Calculated properties

| compound | case | method | remark | log10[r_uptake(Cl-terminated SiGe)/r_uptake(SiO₂)] at 400 °C (lower bound) | log10[r_uptake(Cl-terminated SiGe)/r_uptake(SiO₂)] at 500 °C (lower bound) | log10[r_uptake(Cl-terminated SiGe)/r_uptake(SiO₂)] at 600 °C (lower bound) | upper bound on the difference in log10 uptake rate at 400 °C (Cl-terminated SiGe minus SiO₂) | upper bound on the difference in log10 uptake rate at 500 °C (Cl-terminated SiGe minus SiO₂) | upper bound on the difference in log10 uptake rate at 600 °C (Cl-terminated SiGe minus SiO₂) |
|---|---|---|---|---|---|---|---|---|---|
| Si0.5Ge0.5(100)-(2×1), with one Cl on each dimer atom versus amorphous SiO2 with 4.1 OH per nm² | initial uptake of methylsilane with no inhibitor, precursor partial pressure 10 Pa | transition-state theory on optB88-vdW//r²SCAN+rVV10 (no better than guessing on published processes) | r2SCAN+rVV10 missed its lab check on sticking probabilities; first steps on ideal surfaces, not a film's selectivity; one patch of a glass that a learned potential made; the limits are for a further step that takes 1 s or no time; the slab has a lower form; this approach missed its lab check on selectivity | -9.3 | -9.8 | -10.1 | -0.1 | 0.0 | 0.1 |